Computed values

TlGeBrF2 in P21/m, no. 11 by r²SCAN+rVV10 => Ge–F nearest-neighbor distance 1.83 Å, Ge–Br nearest-neighbor distance 2.63 Å, Tl–F nearest-neighbor distance 2.76 Å
La2Cu2O5 in C2/c, no. 15 by r²SCAN+U => Cu–O nearest-neighbor distance 1.88 Å, La–O nearest-neighbor distance 2.37 Å
Cs2NbIBr5 in I4mm, no. 107 by r²SCAN+rVV10 => Nb–Br nearest-neighbor distance 2.58 Å, Nb–I nearest-neighbor distance 2.82 Å, Cs–I nearest-neighbor distance 3.83 Å
Ca3Ag6Ga5 in Pmmn by r2SCAN => Ag–Ga nearest-neighbor distance 2.61 Å, closest Ga–Ga contact distance 2.63 Å, closest Ag–Ag contact distance 2.79 Å, Ca–Ag nearest-neighbor distance 3.09 Å
Zr3ZnN in Cmcm, no. 63 by r2SCAN => Zr–N nearest-neighbor distance 2.26 Å, Zr–Zn nearest-neighbor distance 2.79 Å
lanthanum orthophosphate (LaPO4) in P21/c, no. 14 by r2SCAN => P–O nearest-neighbor distance 1.53 Å, La–O nearest-neighbor distance 2.48 Å
Ca3NiCu3 in C2/m by r2SCAN => Ni–Cu nearest-neighbor distance 2.38 Å, closest Cu–Cu contact distance 2.46 Å, Ca–Cu nearest-neighbor distance 2.89 Å, Ca–Ni nearest-neighbor distance 2.92 Å
CaHf4Se8 in R-3m by r²SCAN+rVV10 => Hf–Se nearest-neighbor distance 2.65 Å, Ca–Se nearest-neighbor distance 2.85 Å
CdV2O2F8 in P-1 by r²SCAN+rVV10 => V–O nearest-neighbor distance 1.55 Å, V–F nearest-neighbor distance 1.81 Å, Cd–F nearest-neighbor distance 2.23 Å
C12H11IN2O in P-1 by r²SCAN+rVV10 => C–H nearest-neighbor distance 1.08 Å, C–O nearest-neighbor distance 1.23 Å, C–N nearest-neighbor distance 1.32 Å, closest C–C contact distance 1.37 Å, C–I nearest-neighbor distance 2.10 Å
Hf4CoGa3 in Pmm2, no. 25 by r2SCAN => closest Ga–Ga contact distance 2.49 Å, Co–Ga nearest-neighbor distance 2.52 Å, Hf–Co nearest-neighbor distance 2.58 Å, Hf–Ga nearest-neighbor distance 2.75 Å
AgGa7Al3 in P3m1 by r2SCAN => Ga–Al nearest-neighbor distance 2.66 Å, Ag–Al nearest-neighbor distance 2.73 Å
Zr7Bi2 in P-62m by r2SCAN => closest Zr–Zr contact distance 2.78 Å, Zr–Bi nearest-neighbor distance 3.03 Å
Fe2Pt8Ga in C2/m, no. 12 by r2SCAN => Fe–Pt nearest-neighbor distance 2.63 Å, Pt–Ga nearest-neighbor distance 2.64 Å
Au5Sn in Cmmm, no. 65 by r2SCAN => closest Au–Au contact distance 2.90 Å, Au–Sn nearest-neighbor distance 2.96 Å
Ba4SrSb3O12 in Im-3m, no. 229 by r2SCAN => Sb–O nearest-neighbor distance 1.93 Å, Sr–O nearest-neighbor distance 2.32 Å, Ba–O nearest-neighbor distance 3.00 Å